Relaxed structures from a DFT study of interstitial Be at the As core of the 90° Shockley partial in BAs (F-43m)

They can include metastable forms and reference structures, such as a clean host or a free molecule. Learned potentials proposed many of the starting structures, and made any amorphous part.

The defect in the dipole's cell (As288B288Be, charge -2), relaxed in r2SCAN:
577
Lattice="16.5858 -16.6472 0.0114 18.557 16.6472 -0.0169 0 0 13.5337" pbc="T T T"
As 17.343 -14.208 0.037
B 19.25 -13.5 0.032
As 13.292 -11.444 0.021
As 19.156 -11.43 0.02
B 15.242 -10.74 0.021
B 21.069 -10.712 0.012
As 15.205 -8.658 0.016
As 21.034 -8.663 0.007
B 17.16 -7.969 0.014
As 17.174 -5.894 0.015
B 7.256 -5.174 0.009
B 13.261 -5.176 0.01
B 19.133 -5.21 0.01
As 30.621 -3.179 0.016
As 7.189 -3.082 0.006
As 13.337 -3.089 0.012
As 19.208 -3.138 0.016
B 21.169 -2.461 0.009
B 3.218 -2.434 0.033
B 15.35 -2.416 0.014
As 21.327 -0.385 0.026
As 32.332 -0.376 0.033
As 15.568 -0.342 0.029
B 17.554 0.347 0.02
B 23.285 0.258 0.033
B 30.367 0.316 0.027
As 17.788 2.42 0.014
As 6.496 2.487 0.01
As 12.062 2.554 0.023
B 19.779 3.109 0.013
B 31.969 3.122 -0.008
B 13.996 3.181 0.008
As 14.074 5.232 0.002
As 19.889 5.185 0.008
B 16.017 5.906 0.005
B 21.875 5.861 0.008
B 27.851 5.86 -0.004
As 21.907 7.949 0.005
As 16.05 7.967 0.004
B 23.878 8.64 0.001
B 12.186 8.656 -0.01
B 17.993 8.659 0.004
As 17.975 10.73 0.006
As 23.86 10.74 0.001
B 14.091 11.406 -0.001
B 19.914 11.427 0.006
As 19.84 13.504 0.014
B 15.937 14.185 0.008
As 3.004 -0.342 0.085
B 1.016 0.351 0.065
B 6.745 0.391 0.084
B 11.6 0.57 0.299
B 9.95 0.566 0.995
B 26.144 0.16 1.139
As 9.328 2.542 1.526
B 10.279 -5.128 1.649
As 27.737 -3.164 1.644
As 10.301 -3.01 1.592
B 7.365 5.969 1.641
As 14.414 -14.215 1.725
B 16.34 -13.507 1.724
As 16.24 -11.433 1.714
As 22.043 -11.398 1.694
B 12.264 -10.756 1.709
B 18.174 -10.736 1.71
As 12.251 -8.661 1.7
As 18.136 -8.664 1.705
As 23.932 -8.647 1.673
B 8.293 -7.97 1.702
B 14.218 -7.958 1.708
B 20.075 -7.969 1.701
B 25.875 -7.992 1.686
As 25.866 -5.961 1.688
As 14.232 -5.871 1.709
As 20.087 -5.906 1.701
As 8.289 -5.845 1.695
B 16.21 -5.193 1.709
B 22.034 -5.232 1.691
B 27.777 -5.235 1.665
As 22.099 -3.169 1.697
As 4.245 -3.109 1.724
As 16.288 -3.115 1.715
B 24.052 -2.532 1.69
B 29.642 -2.481 1.696
B 6.199 -2.369 1.734
B 12.382 -2.355 1.685
B 18.273 -2.43 1.712
As 24.243 -0.464 1.696
As 18.457 -0.355 1.727
As 29.471 -0.404 1.734
B 20.443 0.331 1.725
B 33.236 0.345 1.728
B 14.687 0.364 1.73
As 26.751 2.236 1.672
As 14.895 2.441 1.702
As 20.734 2.398 1.704
As 3.648 2.451 1.717
Be 28.908 2.984 1.697
B 16.857 3.125 1.704
B 22.781 3.053 1.7
B 5.523 3.193 1.693
B 11.178 3.309 1.682
As 22.862 5.145 1.694
As 16.962 5.198 1.697
As 28.841 5.18 1.692
As 11.203 5.313 1.685
B 24.87 5.797 1.686
B 13.139 5.944 1.687
B 18.926 5.887 1.697
As 24.884 7.93 1.686
As 13.153 7.984 1.682
As 18.964 7.964 1.695
B 15.084 8.668 1.69
B 20.925 8.655 1.695
As 15.063 10.726 1.691
As 20.91 10.739 1.698
B 16.989 11.423 1.695
B 22.865 11.449 1.695
As 16.914 13.491 1.7
B 18.828 14.198 1.703
As 18.62 16.291 1.718
As 12.724 -0.284 1.769
B 3.971 0.372 1.786
As 6.037 -0.269 1.877
B 27.517 0.096 1.955
As 9.845 -0.239 3.03
B 8.352 3.277 3.249
B 9.403 -2.301 3.292
As 8.333 5.299 3.31
As 17.338 -14.207 3.42
B 19.247 -13.496 3.415
As 13.291 -11.449 3.4
As 19.155 -11.429 3.402
B 15.241 -10.742 3.404
B 21.074 -10.722 3.393
As 9.275 -8.678 3.403
As 15.207 -8.66 3.398
As 21.039 -8.665 3.389
B 11.251 -7.954 3.386
B 17.162 -7.97 3.397
B 22.969 -7.977 3.373
As 17.179 -5.894 3.396
As 22.972 -5.935 3.382
As 11.255 -5.837 3.371
B 24.91 -5.291 3.38
B 13.25 -5.16 3.401
B 19.138 -5.205 3.394
B 7.308 -5.115 3.397
As 24.94 -3.262 3.39
As 30.609 -3.174 3.395
As 13.304 -3.065 3.411
As 19.221 -3.132 3.396
As 7.296 -2.978 3.395
B 26.847 -2.563 3.403
B 21.186 -2.451 3.393
B 3.197 -2.438 3.409
B 15.331 -2.409 3.41
As 21.393 -0.379 3.405
As 32.332 -0.375 3.426
As 2.968 -0.345 3.433
As 15.537 -0.334 3.45
B 17.535 0.35 3.427
B 23.4 0.272 3.432
B 30.379 0.304 3.449
B 0.985 0.351 3.422
B 11.787 0.396 3.444
As 23.725 2.331 3.42
As 17.788 2.422 3.398
As 30.05 2.363 3.443
As 12.025 2.483 3.37
As 6.474 2.555 3.397
B 25.809 2.912 3.404
B 13.973 3.144 3.388
B 19.781 3.111 3.392
B 31.965 3.118 3.417
As 25.865 5.078 3.384
As 14.062 5.211 3.378
As 19.892 5.189 3.387
B 16.01 5.895 3.385
B 21.881 5.866 3.382
B 27.849 5.859 3.382
B 10.252 5.973 3.368
As 10.25 7.997 3.372
As 16.043 7.961 3.381
As 21.916 7.959 3.382
B 12.184 8.668 3.362
B 17.987 8.655 3.386
B 23.894 8.658 3.376
As 12.166 10.714 3.353
As 17.968 10.727 3.386
As 23.888 10.773 3.379
B 14.087 11.413 3.379
B 19.906 11.424 3.388
As 19.827 13.501 3.391
B 15.93 14.187 3.392
As 26.679 -0.535 3.633
B 6.929 0.56 3.7
B 8.572 0.556 4.406
As 9.191 2.522 4.927
As 10.288 -3.008 5.043
B 7.371 5.953 5.026
As 14.426 -14.216 5.12
B 16.349 -13.51 5.12
As 16.24 -11.436 5.099
As 22.04 -11.392 5.091
B 12.287 -10.753 5.09
B 18.174 -10.737 5.095
As 12.254 -8.659 5.079
As 18.134 -8.666 5.089
As 23.934 -8.656 5.058
B 8.288 -7.964 5.088
B 14.221 -7.962 5.088
B 20.073 -7.973 5.083
B 25.871 -7.989 5.071
As 25.866 -5.962 5.074
As 14.235 -5.875 5.086
As 20.084 -5.911 5.084
As 8.286 -5.846 5.088
B 27.802 -5.306 5.072
B 16.215 -5.195 5.088
B 22.026 -5.237 5.077
B 10.272 -5.128 5.067
As 27.786 -3.28 5.064
As 22.084 -3.182 5.084
As 4.225 -3.128 5.089
As 16.299 -3.119 5.09
B 24.024 -2.564 5.086
B 29.649 -2.506 5.102
B 6.158 -2.373 5.085
B 18.285 -2.429 5.088
B 12.333 -2.349 5.123
As 24.267 -0.54 5.14
As 18.486 -0.354 5.096
As 29.481 -0.425 5.135
B 20.464 0.337 5.089
B 33.229 0.343 5.128
B 3.851 0.367 5.132
As 27.01 2.324 5.091
As 14.88 2.441 5.091
As 20.724 2.407 5.085
As 3.644 2.456 5.096
B 16.854 3.121 5.087
B 22.742 3.077 5.081
B 28.988 3.076 5.104
B 5.526 3.211 5.094
B 11.128 3.18 5.057
As 11.175 5.239 5.055
As 16.96 5.197 5.079
As 22.851 5.161 5.075
As 28.887 5.165 5.072
B 24.855 5.829 5.059
B 13.118 5.909 5.063
B 18.926 5.883 5.079
As 24.876 7.946 5.066
As 13.142 7.961 5.054
As 18.963 7.96 5.076
B 20.924 8.648 5.075
B 15.079 8.651 5.068
As 15.063 10.71 5.066
As 20.905 10.731 5.076
B 16.988 11.419 5.078
B 22.857 11.435 5.072
As 16.917 13.49 5.082
B 18.834 14.197 5.088
As 18.635 16.289 5.116
As 5.801 -0.29 5.177
As 12.491 -0.259 5.246
B 27.573 0.298 5.204
B 14.569 0.372 5.153
As 8.676 -0.268 6.409
As 26.6 -0.602 6.633
B 26.844 -2.613 6.741
B 9.133 -2.33 6.667
B 25.822 3.009 6.721
B 8.349 3.256 6.66
As 25.848 5.121 6.742
As 8.323 5.283 6.713
B 10.249 5.948 6.744
As 10.25 7.979 6.746
B 12.194 8.628 6.75
As 12.187 10.658 6.74
As 17.352 -14.208 6.806
B 19.256 -13.499 6.801
As 13.289 -11.451 6.788
As 19.159 -11.429 6.787
B 15.242 -10.744 6.79
B 21.072 -10.709 6.779
As 9.282 -8.687 6.778
As 15.203 -8.661 6.783
As 21.037 -8.659 6.774
B 11.256 -7.968 6.767
B 17.161 -7.969 6.782
B 22.968 -7.978 6.755
As 11.269 -5.86 6.751
As 17.176 -5.893 6.782
As 22.97 -5.939 6.764
B 24.909 -5.307 6.773
B 7.255 -5.171 6.776
B 13.26 -5.177 6.776
B 19.137 -5.205 6.778
As 24.93 -3.283 6.772
As 30.64 -3.213 6.77
As 7.188 -3.081 6.773
As 13.337 -3.09 6.778
As 19.215 -3.131 6.783
B 3.217 -2.436 6.797
B 15.35 -2.416 6.78
B 21.18 -2.446 6.776
As 21.364 -0.372 6.783
As 32.306 -0.382 6.839
As 3.005 -0.343 6.848
As 15.572 -0.341 6.797
B 17.562 0.348 6.786
B 23.334 0.287 6.783
B 30.3 0.3 6.843
B 1.016 0.35 6.828
B 6.745 0.39 6.849
As 17.79 2.421 6.781
As 23.719 2.351 6.752
As 29.988 2.375 6.805
As 6.497 2.486 6.775
As 12.061 2.554 6.788
B 19.78 3.109 6.78
B 31.945 3.114 6.792
B 13.996 3.182 6.772
As 14.073 5.233 6.763
As 19.889 5.185 6.773
B 27.846 5.833 6.759
B 16.017 5.907 6.767
B 21.875 5.862 6.771
As 16.049 7.968 6.763
As 21.906 7.95 6.769
B 23.877 8.642 6.762
B 17.992 8.658 6.767
As 17.974 10.729 6.768
As 23.859 10.742 6.764
B 14.1 11.381 6.759
B 19.914 11.426 6.77
As 19.839 13.502 6.777
B 15.94 14.178 6.779
B 11.6 0.57 7.065
B 9.949 0.565 7.761
As 9.328 2.54 8.293
As 23.932 -8.652 8.439
B 27.809 -5.342 8.437
B 10.279 -5.127 8.416
As 27.811 -3.326 8.408
As 10.301 -3.009 8.358
B 26.163 0.282 8.373
As 26.736 2.307 8.427
B 11.178 3.306 8.449
B 7.365 5.965 8.407
As 13.16 7.969 8.448
As 14.429 -14.219 8.491
B 16.352 -13.505 8.491
As 16.246 -11.432 8.48
As 22.045 -11.4 8.46
B 12.263 -10.789 8.476
B 18.179 -10.733 8.477
As 12.237 -8.677 8.466
As 18.139 -8.662 8.472
B 8.292 -7.968 8.469
B 14.212 -7.972 8.475
B 20.079 -7.965 8.467
B 25.873 -8.007 8.454
As 25.871 -5.98 8.454
As 14.226 -5.878 8.475
As 20.091 -5.901 8.468
As 8.289 -5.842 8.461
B 16.207 -5.197 8.474
B 22.039 -5.221 8.458
As 22.103 -3.155 8.464
As 4.245 -3.111 8.489
As 16.286 -3.116 8.479
B 29.707 -2.591 8.481
B 24.055 -2.495 8.454
B 6.199 -2.368 8.5
B 12.382 -2.355 8.451
B 18.272 -2.43 8.475
As 18.467 -0.355 8.494
As 24.209 -0.412 8.49
As 12.724 -0.283 8.535
B 20.465 0.335 8.489
B 33.256 0.341 8.498
B 3.976 0.371 8.55
B 14.687 0.366 8.495
As 14.894 2.443 8.468
As 20.736 2.404 8.473
As 3.655 2.451 8.482
B 28.892 2.967 8.466
B 16.856 3.127 8.47
B 22.777 3.067 8.468
B 5.527 3.192 8.459
As 28.834 5.109 8.461
As 16.961 5.2 8.462
As 22.859 5.158 8.464
As 11.204 5.308 8.451
B 24.862 5.829 8.452
B 13.142 5.935 8.454
B 18.925 5.888 8.463
As 24.878 7.947 8.453
As 18.963 7.963 8.461
B 15.09 8.657 8.457
B 20.924 8.654 8.461
As 15.073 10.71 8.457
As 20.909 10.738 8.463
B 16.995 11.416 8.462
B 22.864 11.447 8.461
As 16.923 13.483 8.467
B 18.834 14.195 8.469
As 18.634 16.288 8.483
As 29.5 -0.561 8.602
As 6.039 -0.269 8.642
As 27.248 -0.594 9.79
As 9.844 -0.238 9.797
B 8.353 3.275 10.016
B 22.977 -7.97 10.137
As 22.983 -5.923 10.145
As 11.255 -5.837 10.136
B 24.931 -5.269 10.139
As 24.959 -3.22 10.133
B 26.911 -2.594 10.081
B 9.402 -2.3 10.059
As 30.013 2.368 10.137
As 12.025 2.482 10.138
As 14.062 5.21 10.149
As 8.333 5.296 10.076
B 10.252 5.966 10.136
As 10.252 7.987 10.139
B 12.194 8.637 10.138
B 23.892 8.661 10.148
As 12.188 10.667 10.13
As 23.887 10.776 10.149
As 17.353 -14.207 10.181
B 19.258 -13.493 10.179
As 13.295 -11.451 10.168
As 19.16 -11.426 10.168
B 15.246 -10.744 10.169
B 21.079 -10.719 10.159
As 9.281 -8.685 10.159
As 15.206 -8.663 10.165
As 21.043 -8.66 10.155
B 11.251 -7.956 10.152
B 17.161 -7.971 10.163
As 17.176 -5.895 10.162
B 13.249 -5.162 10.167
B 19.135 -5.207 10.159
B 7.307 -5.112 10.162
As 30.648 -3.225 10.182
As 13.303 -3.066 10.176
As 19.211 -3.133 10.16
As 7.295 -2.976 10.161
B 21.174 -2.456 10.156
B 3.2 -2.439 10.175
B 15.33 -2.409 10.175
As 21.384 -0.38 10.191
As 32.373 -0.377 10.196
As 2.978 -0.346 10.196
As 15.536 -0.334 10.214
B 23.397 0.293 10.202
B 30.422 0.29 10.209
B 1.003 0.351 10.185
B 11.787 0.396 10.211
B 17.535 0.351 10.191
As 17.785 2.424 10.164
As 23.737 2.358 10.185
As 6.475 2.554 10.165
B 25.829 3.011 10.152
B 13.973 3.144 10.157
B 19.777 3.113 10.159
B 31.958 3.119 10.152
As 25.851 5.124 10.155
As 19.89 5.191 10.155
B 27.848 5.837 10.154
B 16.01 5.893 10.155
B 21.879 5.871 10.153
As 16.044 7.959 10.152
As 21.914 7.963 10.151
B 17.989 8.652 10.154
As 17.971 10.724 10.155
B 14.107 11.375 10.159
B 19.909 11.422 10.155
As 19.831 13.498 10.159
B 15.95 14.177 10.164
B 6.929 0.559 10.467
B 8.572 0.555 11.174
B 27.576 0.312 11.577
As 9.191 2.521 11.696
As 12.255 -8.657 11.845
As 23.935 -8.655 11.824
B 8.288 -7.963 11.848
B 20.07 -7.978 11.848
B 25.872 -7.989 11.833
As 25.87 -5.961 11.833
As 20.076 -5.921 11.848
As 8.286 -5.845 11.848
B 22.014 -5.256 11.839
B 27.807 -5.312 11.821
B 10.272 -5.127 11.833
As 27.796 -3.286 11.791
As 22.051 -3.212 11.841
As 10.288 -3.008 11.809
B 23.978 -2.607 11.838
As 27.021 2.34 11.769
B 22.738 3.079 11.848
B 29.003 3.08 11.817
B 11.128 3.179 11.826
As 11.176 5.238 11.825
As 16.96 5.196 11.848
As 22.849 5.164 11.847
As 28.891 5.169 11.843
B 24.853 5.831 11.841
B 13.119 5.907 11.839
B 18.926 5.884 11.848
B 7.372 5.953 11.792
As 24.876 7.948 11.841
As 13.143 7.959 11.836
As 18.963 7.96 11.846
B 15.082 8.646 11.846
B 20.924 8.649 11.845
As 20.905 10.732 11.845
B 16.993 11.415 11.848
B 22.857 11.436 11.842
As 14.436 -14.216 11.869
B 16.355 -13.508 11.866
As 16.242 -11.435 11.864
As 22.041 -11.392 11.858
B 12.291 -10.75 11.855
B 18.175 -10.738 11.86
As 18.133 -8.669 11.855
B 14.222 -7.961 11.854
As 14.235 -5.875 11.852
B 16.213 -5.196 11.854
As 4.225 -3.128 11.858
As 16.296 -3.12 11.857
B 29.66 -2.509 11.852
B 6.158 -2.373 11.853
B 18.28 -2.431 11.854
B 12.333 -2.348 11.89
As 24.142 -0.592 11.922
As 18.474 -0.355 11.863
As 29.51 -0.418 11.886
As 5.802 -0.29 11.946
B 20.447 0.337 11.863
B 33.27 0.344 11.889
B 3.852 0.367 11.901
B 14.568 0.371 11.919
As 14.879 2.44 11.859
As 20.719 2.407 11.85
As 3.645 2.457 11.863
B 16.852 3.121 11.854
B 5.527 3.211 11.861
As 15.068 10.704 11.851
As 16.925 13.486 11.856
B 18.841 14.196 11.857
As 18.658 16.291 11.876
As 12.491 -0.259 12.012
As 26.394 -0.61 12.881
As 8.676 -0.269 13.178
B 26.779 -2.578 13.399
B 9.134 -2.331 13.435
B 8.349 3.258 13.428
As 9.277 -8.677 13.534
B 11.257 -7.965 13.534
B 22.965 -7.983 13.52
As 11.269 -5.858 13.517
As 22.963 -5.948 13.528
B 24.902 -5.32 13.53
As 24.9 -3.306 13.52
As 23.709 2.324 13.506
As 30.048 2.374 13.497
B 25.82 2.92 13.461
As 25.865 5.085 13.511
As 8.323 5.286 13.481
B 10.249 5.954 13.512
As 10.249 7.987 13.513
As 12.172 10.701 13.519
